- CO2 in P42/mnm, started as P41212: r2SCAN+D3(BJ) relative energy E_rel (reference: P42/mnm structure) 0.00 meV per atom
- carbon diselenide in Cmce: r2SCAN+rVV10 relative energy E_rel (reference: P42/mnm structure) -22.72 meV per atom
- KrF2 in Fm-3m: optB88-vdW (remark: doubtful: it includes the strain energy of another functional's geometry) relative energy E_rel (reference: P42/mnm structure) 644.1 meV per atom